Calculated properties

formula & symmetry & method & result \\
\hline
LuWN$_3$ & Ama2 & r²SCAN & volume per atom 14 Å³/atom \\
YSc$_2$GaO & P4/mmm & r2SCAN+rVV10 & density of states N(E) averaged over approximately E$_F$ ± 0.2 eV 0.675 states/eV per atom \\